Computed values

Within r²SCAN, Lu4Co2Sn5 [C2/m] is found to have an average distance between Lu and its 10 nearest neighbours of 3.168 Å.
Within MACE-MPA-0 (machine-learned potential), the (010) surface of Ni3CuSn3 [Cm] (6.1 Å film) is found to have a surface formation energy of 0.90 J/m².
Within HSE06, a substitutional Al impurity at the Sn site in hexagonal Ti3Sn (1-in-6 replacement) (remark: doubtful: it includes the strain energy of another functional's geometry) is found to have a substitutional energy of 0.02 eV.
Cu6Al [R-3m] was studied in r²SCAN, where its DOS near EF (about ±0.2 eV) equals 0.296 states/eV per atom.
The (001) facet of K2Pd3Te4 [Fmmm] (13.5 Å thick film) was studied in r²SCAN, where its EA equals 3.07 eV.
A slab cut parallel to the (11-20) plane of CuO2Br (slab thickness of about 9 Å, indexed in the ordered cell, Cu atoms nearest the surface replaced with Ni) was studied in BLYP, where its DOS near EF (about ±0.2 eV) equals 0.670 states/eV per atom, its spin polarisation in the vicinity of the Fermi level equals -3.97 % and its max. atomic spin moment ms equals 0.842 μB.
The (100) facet of AuCu5 [Cmmm] (3.7 Å thick film) was studied in rMS-RPBEl (remark: doubtful), where its vacuum work function equals 4.64 eV.
Within PET-OMat-S (machine-learned potential), La2Cu3Ga6 [P-62m] is found to have a mean atomic volume of 19.3 Å³/atom.
Fe7Co [P-6m2] was studied in r²SCAN, where its K0 equals 319 GPa.
Within LDA, a substitutional Hf impurity at the Nb site (site 2 of 2) in NbRh [Pmma] (1-in-12 replacement) (remark: doubtful: it includes the strain energy of another functional's geometry) is found to have a substitutional energy of -0.50 eV.
Within HISS, a sheet of La2GeI2 [R-3m] (2 layers) is found to have a calculated band gap of 0.86 eV.
Within vdW-DF2, the (001) facet of InAl8 [I4/mmm] (8.0 Å thick film) (remark: doubtful) is found to have a DOS near EF (about ±0.2 eV) of 0.500 states/eV per atom.
A substitutional N impurity at the O site in KBaTa2O6 [I4/mmm] (1-in-18 replacement) was studied in r²SCAN, where its DOS near EF (about ±0.4 eV) equals 0.150 states/eV per atom.
Within HSE06+D3(BJ), a neutral Te-on-Ti antisite defect (next to 6 Se) in Hf3Ti2Se9Te [P3m1] (simulation box of 45 atoms) is found to have a DOS near EF (about ±0.4 eV) of 0.147 states/eV per atom.
In substituting for Cd in Mg2Cd2ZnTe5 [I-4m2] (25% In) was studied in HSE06 (remark: doubtful: a missing or small moment may come from starting with too little spin, or none), where its calculated largest Eg near the Fermi energy equals 1.472 eV, its cell spin magnetic moment equals 0.000 μB and its max. atomic spin moment ms equals 0.000 μB.
Within PET-MAD-S 1.6 (machine-learned potential), the (110) surface of RhPtPd2Ga2 [Pmc21] (10.8 Å film) is found to have a surface formation energy of 1.87 J/m².